Computed values

B at the Σ13 (510)[001] symmetric tilt grain boundary in bcc Mo, one solute atom per 0.76 nm² by DFT-PBEsol (remark: the same calculation in r2SCAN missed its lab check) -> E_seg at the most stable segregation site, relative to an interstitial site in bulk Mo (negative if bound) -3.95 eV
O segregated to the coincidence interface between Mo(110) and Si-terminated 3C-SiC(111), solute coverage 1 atom per 0.84 nm², 6:5 coincidence cell, 19.5° rotation, SiC strained 2.3% and 0.2% by DFT-r2SCAN (remark: not checked against measurements; an idealized interface, with no sites tried inside the SiC) -> E_seg at the most stable segregation site, relative to an interstitial site in bulk Mo (negative if bound) -2.41 eV
interfacial C at coincident Mo(001)/TiN(001), solute coverage 1 atom per 0.79 nm², 8:9 coincidence cell, 45° rotation, TiN strained -0.7% and -0.7% by DFT-r2SCAN (remark: not checked against measurements; an idealized interface, with no sites tried inside the TiN) -> E_seg at the most stable segregation site, relative to an interstitial site in bulk Mo (negative if bound) -2.23 eV
C at the Mo(110)/TaN(0001) coincidence interface with N-terminated WC-type TaN, solute coverage 1 atom per 1.05 nm², 15:14 coincidence cell, 0.4° rotation, TaN strained 1.4% and -0.7% by DFT-PBEsol (remark: not checked against measurements; an idealized interface, with no sites tried inside the TaN) -> E_seg at the most stable segregation site, relative to an interstitial site in bulk Mo (negative if bound) -1.98 eV
interfacial C at coincident Mo(110)/Ti(0001), one solute per 1.05 nm² of interface, lattice-matched at 15:14 surface cells with a 0.4° twist, mismatch strain of 1.4% and -0.6% taken up by Ti by DFT-PBEsol (remark: not checked against measurements; an idealized interface, with no sites tried inside the Ti; the partner has distorted) -> E_seg at the most stable segregation site, relative to an interstitial site in bulk Mo (negative if bound) -2.63 eV